Simulation summary

The band of the torsion of CH3 bonded to N (mixed with the skeletal bend at Hf bonded to three N and two O; skeletal bend at N bonded to two C and Hf; one mode per cell) at the reacting site after the step O-H* + HfCp(NMe2)3 → O-Hf(NMe2)3* + CpH on (101)-oriented alpha-cristobalite SiO$_{2}$ with 4.9 Q3 Si-OH surface sites per nm² (simulation cell of 1.6 nm²) was studied in PBEsol (remark: such values missed their lab check in r2SCAN+rVV10; the product may have lower forms; less sure, as it couples to atoms that were held), where its band position (harmonic approximation) equals 282 cm⁻¹. An O atom (bonded to 1 In and 2 Ga; 3.39 Å from the defect) at interstitial H (charge -1; as a hydroxyl; nearest metals Ga at 2.4 Å, Ga at 2.6 Å, Ga at 2.7 Å, Ga at 2.7 Å and Ga at 2.8 Å) in amorphous In-Ga oxide (In:Ga = 1:5) was studied in HSE06 on r²SCAN geometries (remark: such values missed their lab check; a learned potential made the glass; metals trap two of the electrons, and in HSE06 such forms are almost never as stable as charge +1), where its NQCC C_Q for ¹⁷O equals 4.27 MHz. Within rev-vdW-DF2, CH$_{3}$CH(CH$_{3}$)OH/Mo(110) with 2.3 acac nm⁻² preadsorbed (1.75 nm² cell, acac: acetylacetonate) (remark: the layer has a lower arrangement that the search missed) is found to have a shortest O-Mo distance (adsorbate O, surface Mo) of 2.38 Å, a C–C bond length in the adsorbate of 1.51 Å and a C–O bond length in the adsorbate of 1.49 Å. Within r2SCAN, an O atom (bonded to 2 Ga and 1 Zn; 2.78 Å from the defect) at an O vacancy (charge +2; the missing O was bonded to 2 Ga and 1 Zn; nearest metals Zn at 2.1 Å, Ga at 2.4 Å, Ga at 2.6 Å, Ga at 2.9 Å and Ga at 3.2 Å) in amorphous gallium-zinc oxide (5:1 Ga:Zn) (remark: such values missed their lab check; a learned potential made the glass) is found to have a NQCC C_Q for ¹⁷O of 6.60 MHz and a quadrupole asymmetry parameter η of 0.41. Within HSE06, La on Hf's site next to Nb on Hf's site in monoclinic HfO2 [P21/c] (in its lowest form at each charge) (remark: not checked against measurements) is found to have a relaxation volume ΔV$_{rel}$ of the -1 charge state, Fermi energy at the valence band edge of 11.9 Å^3 and a V$_{rel}$ (q = -1, E$_{F}$ = CBM) of 11.9 Å^3. The band of the skeletal bend at C bonded to two C and O (mixed with the Cu-O stretch of O bonded to C and Cu; the 3rd highest in wavenumber of 4 such; one mode per cell) at the reacting site after the step Cu(acac)2 → Cu(acac)* + acac* on adsorbate-free Ru(0001) (simulation cell of 1.0 nm²) was studied in r²SCAN+rVV10 (remark: such values missed their lab check in r2SCAN+rVV10; the product may have lower forms), where its band position (harmonic approximation) equals 403 cm⁻¹ and its harmonic band position after H → D exchange equals 369 cm⁻¹. Within rev-vdW-DF2, an ordered monolayer of the phosphonic acid C7H9O3P (R-PO(OH)2 → RPO3H* + ½ H2, R = benzyl) on bare Au(111) substrate (surface density 4.58 molecules per nm², 2 in each cell) (remark: not checked against measurements; without the herringbone reconstruction) is found to have an energy change per molecule on reaction of the gas with the uncoated surface (negative if energy is released) of -0.74 eV, a reaction energy per unit area relative to the uncoated surface and gas-phase molecules (negative = favorable) of -3.4 eV/nm² and a work function of the bare surface of 5.48 eV. An In atom (with a share of the trapped electrons; neighbours O at 2.06, 2.16 and 2.19 Å; nearest metal Ga at 2.66 Å; 1.88 Å from the defect) at an O vacancy holding one H (charge -1; as H on metal; the missing O was bonded to 1 In, 1 Ga and 1 Zn; nearest metals Ga at 1.5 Å, In at 1.9 Å, Zn at 2.4 Å, Ga at 3.4 Å and Ga at 3.6 Å) in amorphous indium gallium zinc oxide with an atomic ratio of In:Ga:Zn = 2:1:1 was studied in r2SCAN (remark: not checked against measurements; a learned potential made the glass; it may ionize in a larger cell; metals trap two of the electrons, and in HSE06 such forms are almost never as stable as charge +1; without the cell's charged background, about 0.2 eV higher per unit of positive charge; with the core hole its sign may differ), where its ΔE$_{B}$(In 1s, initial state) with respect to the pristine-film In average equals -0.07 eV and its initial-state In 1s core-level binding energy shift relative to the same atom in the defect-free structure equals 0.15 eV. Within r2SCAN, an O atom (bonded to 3 In and 1 Zn; 3.52 Å from the defect) at an O vacancy (charge +2; the missing O was bonded to 1 In, 1 Ga and 1 Zn; nearest metals Zn at 2.3 Å, In at 2.4 Å, Ga at 2.6 Å, In at 3.0 Å and In at 3.2 Å) in amorphous In-Ga-Zn oxide (In:Ga:Zn = 2:3:1) (remark: such values missed their lab check; a learned potential made the glass; includes a lasting rearrangement of the glass; the sign means little, as η is near 1) is found to have a NQCC C_Q for ¹⁷O of -1.62 MHz and a quadrupole asymmetry parameter η of 0.96. Within HSE06, P at the Al position (P$_{\mathrm{Al}}$) in wurtzite AlN (total magnetic moment 1 μB for q = +1 and 0 μB for q = 0, metastable configuration at q = 0) (remark: one charge is never the lowest (negative U)) is found to have a ΔQ in the one-dimensional configuration coordinate diagram (+1/0) of 4.22 amu^½ Å and a maximum ionic displacement between the +1 and 0 charge states of 0.61 Å. Within rev-vdW-DF2, one Ir atom filling a single Co vacancy 4.3 Å beneath the Co/Si-terminated (100) facet of CoSi is found to have a height h of Ir above the top atoms of the bare surface of -4.30 Å, a shift of Ir from its lattice site of 0.05 Å, an Ir–Si NN distance of 2.40 Å, an Ir–Co NN distance of 2.74 Å, a q$_{Bader}$(Ir) of -1.65 e and a maximum host-atom displacement of 0.13 Å. A gain peak (mostly the antisymmetric C-H stretch of CH3 bonded to Si) in the infrared difference spectrum (after less before, reacting groups only, field normal to the surface, 20 cm-1 line width) of the step SiMe3(NMe2) → SiMe3* + NMe2* on bare InP(110) (simulation cell of 1.5 nm²) was studied in r²SCAN+rVV10 (remark: the product may have lower forms), where its band position (harmonic approximation) equals 3079 cm⁻¹. Within harmonic transition-state theory on RPBE//rev-vdW-DF2, the reaction Si2H6* → 2 SiH3* on Ni/Si-terminated NiSi(111) precovered with 1.9 (EtCp) per nm² (A = 1.54 nm²) (remark: the barrier may be far too high, as the top wasn't joined to the reactant; no saddle, as the path falls straight to the products; the reactant is unbound in this method, so this means little) is found to have a log10 of the forward rate constant in s⁻¹ at 200 °C of 1.0, a log10 of the forward rate constant in s⁻¹ at 300 °C of 2.6 and a log10 of the forward rate constant in s⁻¹ at 400 °C of 3.7. Within HSE06, Ca on Ga's site next to In on Ga's site in wurtzite GaN [P63mc] (charge +1, spin 1, about Cs symmetry, nucleus: Ga with 4 N at 1.92 to 1.96 Å, 1.96 Å from the atom with the most spin, mean of 2 alike) (remark: the isotropic part lacks core polarization) is found to have a ⁶⁹Ga principal hyperfine coupling constant (smallest in magnitude) of -47.8 MHz, a middle principal value of A(⁶⁹Ga) by magnitude of -49.8 MHz and a largest-magnitude principal value of the ⁶⁹Ga hyperfine tensor of -50.9 MHz. Within LC-ωPBE-D3(BJ)/SMD//B3LYP-D4, the Si–N bond-breaking reaction between HF and SiF$_{2}$-NH in the Si3N4 model ring SiF$_{2}$NH(SiH$_{2}$NH)$_{3}$ under aqueous conditions (3 extra explicit H2O, [etchant] = 1 M, associative pathway) (remark: this method missed its lab check) is found to have a G(reactant complex) − G(separated reactants) at 25 °C of 29.6 kJ mol⁻¹, a first transition-state free energy with respect to infinitely separated reactants (silicon–fluorine bond formation and hydrogen transfer, 25 °C) of 35.5 kJ mol⁻¹, a ΔG for forming the first intermediate, an adduct, from the separate reactants at 25 °C of -2.2 kJ mol⁻¹, a Gibbs free energy of the second transition state (H transfer) relative to the separated reactants at 25 °C of 11.6 kJ mol⁻¹, a ΔG(IM2) relative to isolated reactants (adduct, T = 25 °C) of -11.9 kJ mol⁻¹ and a free-energy change at 25 °C on going from the isolated reactants to the third transition state (formation of the Si-O bond) of 18.4 kJ mol⁻¹. Within r²SCAN+rVV10 on rescaled r²SCAN geometries, O trapped at a vacancy of Si in Ti$_{3}$SiC$_{2}$ [P6$_{3}$/mmc, #194] (oxygen with 3 Ti in its first coordination shell) (remark: not checked against measurements; the lowest interstitial has a host atom off its site, which may take a high barrier to reach) is found to have an interstitial O–vacancy binding energy without zero-point correction (positive = attractive) of 1.35 eV and a zero-point-corrected vacancy binding energy E$_{bind}$ of interstitial O (ZPE from r2SCAN, positive when binding is favorable) of 1.35 eV. An O atom (in C5MoO5; bonded to C, and to Ni of the surface; one of 2 alike) of reacted Mo(CO)6 (split into C5MoO5 (on Ni) and CO (on Ni)) on adsorbate-free Ni(111) (surface concentration Γ = 1.20 nm⁻²) was studied in r²SCAN on r²SCAN+rVV10 geometries (remark: other products may be lower), where its ground-state QTAIM charge of O equals -1.12 e, its O Bader charge (core-hole state, incl. hole charge) equals -0.76 e, its adsorbate Bader electron gain in the core-hole state (overstates charge transfer) equals 0.90 and its max–min spread in initial-state O 1s chemical shifts among like atoms equals 0.11 eV. RuCl(CO)2 adsorbed on Al/Ru-terminated RuAl(110) was studied in rev-vdW-DF2, where its Bader charge on the adsorbate (net) equals -1.98 e, its work function change upon adsorption at one adsorbate per 1.01 nm² equals 0.42 eV and its harmonic ν$_{max}$ of the adsorbate equals 1515 cm⁻¹. Within HSE06, an O vacancy near the interface of amorphous ZrO2 on amorphous SiO2 (5.7 Å into the amorphous ZrO2 from interface 2, at a site bonded to 3 Zr) (remark: one site in one model; the glass itself may hold the carrier; this method missed its lab check) is found to have a (0/-1) charge transition level above the VBM of amorphous ZrO$_{2}$ of 4.66 eV, a (0/-1) charge transition level below the CBM of amorphous ZrO$_{2}$ of 0.40 eV, a (0/-1) charge transition level above the VBM of amorphous SiO$_{2}$ of 5.22 eV, a (0/-1) charge transition level below the CBM of amorphous SiO$_{2}$ of 2.25 eV, a (-1/-2) charge transition level above the VBM of amorphous ZrO$_{2}$ of 4.78 eV and a (-1/-2) charge transition level below the CBM of amorphous ZrO$_{2}$ of 0.29 eV. An O atom (neighbours Zn at 2.09 Å (which has 4 O), In at 2.11 Å (5 O), Zn at 2.15 Å (5 O), In at 2.17 Å (6 O)) in amorphous indium-zinc oxide (5:1 In:Zn) (quenched sample no. 3, free of defects, convolved with a 1 eV broadening function, energies calibrated on the observed peak of ZnO) was studied in r²SCAN with a full core hole (remark: such values missed their lab check; a learned potential made the glass), where its O K-edge absorption onset at a cross section of 0.25 Mb equals 531.51 eV, its center of gravity of the O K-edge absorption from 528 to 548 eV equals 538.05 eV, its position of the 1st of 2 absorption peaks at the O K edge equals 534.0 eV and its absorption peak position E$_{peak}$ at the O K edge (peak 2 of 2) equals 536.5 eV. Within HISS, Si on C's site next to interstitial F in 4H-SiC [P63mc] (on the quasi-cubic site of C, net spin 0 μB at charge +3 and 1 μB at charge +2) (remark: one charge is never the lowest (negative U)) is found to have a ΔQ in the one-dimensional configuration coordinate diagram (+3/+2) of 3.50 amu^½ Å and a maximum ionic displacement between the +3 and +2 charge states of 0.40 Å. Within LC-ωPBE-D3(BJ)/SMD//B3LYP-D4, the aqueous cleavage of the Si-O bond of SiF3-OSi(OH)3 (a cluster model of SiO2) by OH⁻ (6 further explicit waters, etchant at 1 mol/L, associative path) (remark: this method missed its lab check) is found to have a G(reactant complex) − G(separated reactants) at 25 °C of -27.1 kJ mol⁻¹, a Gibbs free energy of the first transition state (Si-O bond formation) relative to the separated reactants at 25 °C of -25.4 kJ mol⁻¹, a ΔG for forming the first intermediate, an adduct, from the separate reactants at 25 °C of -42.9 kJ mol⁻¹, a G(TS2, 2 H transfers) − G(separated reactants) at 25 °C of -42.4 kJ mol⁻¹, a ΔG(IM2) relative to isolated reactants (adduct, T = 25 °C) of -88.1 kJ mol⁻¹ and a free-energy change at 25 °C on going from the isolated reactants to the third transition state (formation of the Si-O bond) of -58.8 kJ mol⁻¹. Within PBEsol on r²SCAN geometries, substitutional Be on the Ti site in amorphous TiSi (mean of the per-site values) (remark: not checked against measurements; a learned potential made the glass; some hops end in hardly any well; sites were chosen for an easy hop of the host's atom) is found to have a vacancy exchange barrier with a neighboring Ti vacancy of 0.24 eV. the reaction H2O2* → OOH* + H* on Ir(111) precovered with 7.8 CO per nm² (1.03 nm² cell) was studied in optB88-vdW//rev-vdW-DF2 (remark: the same calculation in rev-vdW-DF2 missed its lab check on clean surfaces' barriers; the layer rearranges into a higher form than its reference, and a lower one may exist; an adsorbed state may be short-lived), where its transition-state energy relative to the separately adsorbed products equals 0.48 eV. Within ωB97M-V/SMD//B3LYP-D4, HF$_{2}$⁻-mediated Si–O bond scission in the SiO$_{2}$ model cluster Si(OSiH$_{3}$)F$_{2}$-OSiH$_{3}$ in water (6 extra explicit H2O, [etchant] = 1 M, associative pathway) (remark: this method missed its lab check; the change with temperature is unreliable) is found to have a ΔG‡(80 °C, largest rise from reactants or any earlier minimum) of 42.0 kJ mol⁻¹ and a decadic logarithm of the Eyring–Polanyi rate per bond in s⁻¹ at 80 °C with etchant at 1 mol dm⁻³ of 6.7. Within RPBE on rescaled PBEsol geometries, the A step (close-packed, with a square microfacet) on the (111) surface of Pt [Fm-3m, #225] (no reconstruction, monolayer-high, from the (335) vicinal surface with 8.8 Å wide terraces) (remark: such dipoles came out smaller than the few measured ones) is found to have a step dipole per period along the edge (positive values lower the work function) of 0.087 D. An F atom (bonded to Si of the surface; F-surface Si 1.57 Å; one of 2 alike) of reacted ClF3 (split into Cl (on Si), 2 × F (on Si) and Cl2FSi (with Cl2Si from the slab, with no bond to the surface)) on Si(111) slab with every first-layer Si singly terminated by Cl (surface concentration Γ = 0.87 nm⁻²) was studied in r²SCAN ΔSCF on r²SCAN+rVV10 geometries (remark: not checked against measurements; other products may be lower), where its core-level F 1s binding-energy shift relative to F bonded to Cl in gaseous ClF$_{3}$, a mean over 3 such atoms equals -0.53 eV, its ΔBE_i(F 1s) vs. gas-phase ClF$_{3}$ (F bonded to Cl), mean over 3 such atoms equals -0.34 eV and its fluorine 1s shift, final-state (screening) part, relative to F bonded to Cl in gaseous ClF$_{3}$, averaged over 3 such atoms equals -0.19 eV. Sn at the Al position (Sn$_{\mathrm{Al}}$) in rhombohedral LaAlO$_{3}$ (charge-state-specific ground-state geometry) was studied in HSE06 (remark: rough, as the host's stress is far from linear; not checked against measurements), where its ΔE^f (q = +1, E$_{F}$ = E$_{v}$, hydrostatic, ΔV/V$_{0}$ = -1.5%) equals 258 meV, its ΔE^f (q = +1, E$_{F}$ = E$_{v}$, hydrostatic, ΔV/V$_{0}$ = +1.5%) equals -246 meV, its ΔE$_{form}$ (+2% biaxial strain, (001) plane, q = +1, E$_{F}$ at VBM) equals -442 meV, its E$_{form}$(ε = -1%) − E$_{form}$(ε = 0), uniaxial σ ∥ [100], q = +1, E$_{F}$ = E$_{V}$, lowest-energy orientation equals 139 meV and its E$_{form}$(ε = +1%) − E$_{form}$(ε = 0), uniaxial σ ∥ [100], q = +1, E$_{F}$ = E$_{V}$, lowest-energy orientation equals -32 meV. A C atom (in a molecule with no bond to the surface; bonded to H, 2 C and Hf; one of 10 alike) of intact adsorbed HfCp2Cl2 on β-Si$_{3}$N$_{4}$(0001) surface with 6.0 NH$_{2}$ and 6.0 NH groups per nm² (surface concentration Γ = 0.67 nm⁻²) was studied in PBEsol ΔSCF on r²SCAN+rVV10 geometries (remark: its lab check passed, but had no case like this), where its C 1s BE (vs. E$_{vac}$ of the adsorbate-free surface, one-point calibration to experiment) equals 289.18 eV. Cleavage on the (101) plane of BaTiO$_{3}$ [P4mm, #99] (tetragonal perovskite, both surfaces O-terminated, interplanar spacing 0.05 Å at the cut) was studied in r2SCAN (remark: not checked against measurements; in r2SCAN the structure is unstable, or nearly so, even before it's strained; may depend on the slab's thickness), where its work of cleavage into two relaxed (1×1) surfaces equals 2.58 J m⁻², its unrelaxed cleavage energy (total for both faces) equals 4.09 J m⁻² and its unrelaxed work of separation per bond broken equals 0.97 eV. H transfer to the surface (SiH$_{3}$CH$_{3}$* → SiH$_{2}$CH$_{3}$* + H*) on the Si-terminated NbSi$_{2}$(10-12) slab with a preadsorbed Br layer of 6.5 atoms nm⁻² (A = 1.53 nm²) was studied in rev-vdW-DF2 (remark: this method missed its lab check on clean surfaces' barriers; the surface itself rearranges), where its transition-state energy relative to the separately adsorbed products equals 0.79 eV and its TS energy vs. gas-phase reactant equals 0.37 eV. An O atom (bonded to 3 In; 1.47 Å from the defect) at interstitial H (charge -1; as a hydroxyl; nearest metals In at 2.3 Å, In at 2.4 Å, In at 2.7 Å, In at 2.9 Å and In at 2.9 Å) in amorphous indium-gallium oxide (3:1 In:Ga) was studied in HSE06 on r²SCAN geometries (remark: such values missed their lab check; a learned potential made the glass; metals trap two of the electrons, and in HSE06 such forms are almost never as stable as charge +1), where its NQCC C_Q for ¹⁷O equals 5.61 MHz.